DFT results

We ran r2SCAN+rVV10 on Pm-3m FeCo(110) on Fm-3m MgO(100) (remark: this method failed a lab check: work of separation) and found that its ideal work of separation is 0.964 J m⁻².